Crystal, Symmetry, Theory, Remark, ΔE_mix vs. P21 HfTiO₄ and P21 HfZrO₄ [meV per atom]
triclinic Hf₂O₈TiZr, "P1, #1", r2SCAN+rVV10, doubtful: it includes the strain energy of another functional's geometry, 2.243